compound, space group, system, method, remark, result
BN, -, "recoiling B atom, hexagonal BN structure, bonded to 3 N, 192-atom cell at 0 K, at r2SCAN+rVV10's lattice, kicked along [0.82 0.18 -1 0.92], 69° from pointing at a bonded neighbour, on a line that passes 0.7 Å from the B atom 4.3 Å ahead, one trajectory after a recoil of 35.7 eV", r²SCAN molecular dynamics, -, recoil atom displacement after 2.23 fs 0.55 Å; recoil atom displacement after 3.13 fs 0.77 Å; recoil atom displacement after 4.53 fs 1.09 Å; recoil atom displacement after 7.01 fs 1.61 Å; recoil atom displacement after 10.33 fs 2.25 Å; recoil atom displacement after 15.37 fs 3.08 Å
Sb2Te3, -, "tellurium recoil atom, tetradymite structure, bonded to 3 Sb, 140-atom cell at 0 K, at r2SCAN+rVV10's lattice, kicked about 3° off [000-1], 121° from pointing at a bonded neighbour, on a line that passes 2.2 Å from the Sb atom 4.8 Å ahead, one trajectory after a recoil of 10.9 eV", r²SCAN molecular dynamics, -, recoil atom displacement after 7.97 fs 0.32 Å; recoil atom displacement after 10.77 fs 0.43 Å; recoil atom displacement after 16.43 fs 0.66 Å; recoil atom displacement after 25.15 fs 0.99 Å; recoil atom displacement after 37.32 fs 1.44 Å; recoil atom displacement after 54.02 fs 2.00 Å
aluminum arsenide AlAs, F-43m, "arsenic recoil atom, bonded to 4 Al, 144-atom cell at 0 K, kicked about 3° off [110], 33° from pointing at a bonded neighbour, on a line that passes 0.2 Å from the As atom 4.0 Å ahead, one trajectory after a recoil of 32.6 eV", r²SCAN molecular dynamics, -, recoil atom displacement after 6.18 fs 0.56 Å; recoil atom displacement after 8.74 fs 0.78 Å; recoil atom displacement after 12.78 fs 1.12 Å; recoil atom displacement after 18.66 fs 1.56 Å; recoil atom displacement after 26.61 fs 2.10 Å; recoil atom displacement after 40.96 fs 2.74 Å
hafnium oxide HfO2, -, "oxygen recoil atom, monoclinic baddeleyite structure, axes a < b < c, β = 99°, bonded to 3 Hf, 192-atom cell at 0 K, kicked about 3° off [001], 69° from pointing at a bonded neighbour, on a line that passes 1.0 Å from the O atom 2.6 Å ahead, one trajectory after a recoil of 24.8 eV", r²SCAN molecular dynamics, "may be off, as a trajectory didn't conserve energy well", recoil atom displacement after 2.6 fs 0.45 Å; recoil atom displacement after 3.91 fs 0.67 Å; recoil atom displacement after 5.9 fs 0.99 Å; recoil atom displacement after 8.67 fs 1.41 Å; recoil atom displacement after 12.44 fs 1.93 Å; recoil atom displacement after 18.43 fs 2.62 Å
GaP, F-43m, "recoiling P atom, bonded to 4 Ga, 144-atom cell at 0 K, kicked along [0.17 -1 0.01], 48° from pointing at a bonded neighbour, on a line that passes 1.6 Å from the Ga atom 4.2 Å ahead, one trajectory after a recoil of 17.2 eV", r²SCAN molecular dynamics, -, recoil atom displacement after 4.38 fs 0.45 Å; recoil atom displacement after 5.51 fs 0.56 Å; recoil atom displacement after 7.85 fs 0.78 Å; recoil atom displacement after 11.63 fs 1.11 Å; recoil atom displacement after 17.23 fs 1.55 Å; recoil atom displacement after 26.35 fs 2.21 Å
Si2N2O, -, "nitrogen recoil atom, sinoite structure, axes c < b < a, bonded to 3 Si, 200-atom cell at 0 K, kicked about 3° off the line of one of its bonds, away from that neighbour, 60° from pointing at a bonded neighbour, 14° from the c axis, on a line that passes 1.1 Å from the N atom 2.5 Å ahead, one trajectory after a recoil of 15.7 eV", r²SCAN molecular dynamics, -, recoil atom displacement after 2.29 fs 0.33 Å; recoil atom displacement after 3.83 fs 0.54 Å; recoil atom displacement after 5.42 fs 0.74 Å; recoil atom displacement after 8.02 fs 1.03 Å; recoil atom displacement after 12.06 fs 1.40 Å; recoil atom displacement after 17.18 fs 1.72 Å
SiO2, -, "silicon recoil atom, α-quartz structure, bonded to 4 O, 180-atom cell at 0 K, kicked along [-0.06 -0.94 1 0.29], 48° from pointing at a bonded neighbour, on a line that passes 1.2 Å from the O atom 1.1 Å ahead, one trajectory after a recoil of 35.7 eV", r²SCAN molecular dynamics, -, recoil atom displacement after 412.98 fs 2.88 Å
aluminum fluoride AlF3, -, "fluorine recoil atom, α-AlF3 structure, bonded to 2 Al, 176-atom cell at 0 K, kicked about 3° off [11-20], 39° from pointing at a bonded neighbour, on a line that passes 0.2 Å from the F atom 4.8 Å ahead, one trajectory after a recoil of 22.6 eV", r²SCAN molecular dynamics, -, recoil atom displacement after 30.58 fs 2.40 Å; recoil atom displacement after 45.57 fs 2.79 Å; recoil atom displacement after 69.64 fs 3.02 Å; recoil atom displacement after 101.99 fs 3.07 Å; recoil atom displacement after 153.45 fs 3.38 Å; recoil atom displacement after 226.74 fs 3.67 Å